Computed values

At the rev-vdW-DF2 level, SnMoS3Se (P3m1) shows a ΔEf of -0.45 eV atom⁻¹.
At the PBEsol level, ordered Sn₀.₁Si₀.₄Ge₀.₅ (I4̄, tetragonal) (uniaxial strain ∥ [001]: +1.6%, transverse dimensions constant) shows a calculated lowest direct band-gap energy E_dir of 0.904 eV.
At the r²SCAN level, Pb3Hg2ZnTe6 (P3m1) shows a directional harmonic mean hole mass ⟨1/mh*⟩⁻¹ of 0.233 m_e.
At the GLLB-SC level, Y4MgZnSe8 (F-43m) (at 2 GPa) shows a directional harmonic mean hole mass ⟨1/mh*⟩⁻¹ of 0.501 m_e.
At the PBEsol level, KScHf₂O₆ (potassium scandium hafnium oxide) (Amm2, orthorhombic) shows a directional harmonic mean hole mass ⟨1/mh*⟩⁻¹ of 1.716 m_e.
At the PBE level, W₃Pt intermetallic (Pm3̄m, cubic) (fixed Ni₃Pt cell) shows a DOS near EF (about ±0.2 eV) of 0.592 states/eV per atom, a Fermi velocity averaged over the Fermi surface of 8.214 10⁵ m/s, an isotropic shear modulus μ (Hill approximation) of 291.1 GPa, a VRH Young's modulus of 782.0 GPa, a C11 of 1030 GPa and a C12 of 733.7 GPa.
At the HSE06 level, a sheet of ScSbSe2Te shows a calculated E_gap of 1.04 eV.
At the PBEsol level, zinc-blende gallium arsenide shows a ΔEf of -0.32 eV atom⁻¹. In experiments on GaAs (F-43m), the formation enthalpy is -71 kJ/mol (298 K).
According to PBE+rVV10L, LiBiO3 (R-3c) has a calculated E_gap of 0.54 eV. As measured, LiBiO3 (Pccn) has a band gap of 1.63 eV.
At the PET-OMat-S (machine-learned potential) level, FeCoB₂ (iron cobalt boride) (P2₁/m, monoclinic) (uniaxial [100] strain of +1%) shows a mean atomic volume of 7.9 Å³/atom.
At the PBE level, MgFeO₂ (magnesium iron oxide) (R3̄m, rhombohedral) shows a DOS near EF (about ±0.2 eV) of 0.448 states/eV per atom, a Fermi velocity averaged over the Fermi surface of 1.932 10⁵ m/s, a spin polarization P close to the Fermi level of -100 % and a largest single-site spin moment (m_max) of 3.560 μB.
According to PBEsol, PbAl₇ intermetallic (P4/mmm, tetragonal) has a lowest zone-centre optic mode frequency (negative when imaginary) of 64.80 cm-1.